Calculated properties

Formula; Space group; Case; Functional; Remark; E_f [eV]
Sn2GeSiO8; Pmmm; neutral Ge-on-Sn antisite (site 2 of 2), 24-atom cell, from the pure elements; SCAN; doubtful: it includes the strain energy of another functional's geometry; 0.84